| compound | symmetry | theory | remark | highest-frequency Γ mode without LO–TO splitting [cm-1] |
|---|---|---|---|---|
| Ga₂BiAsO₈ | No. 65 | DFT-r2SCAN | doubtful: two programs disagree under PBEsol; without LO-TO splitting | 776 |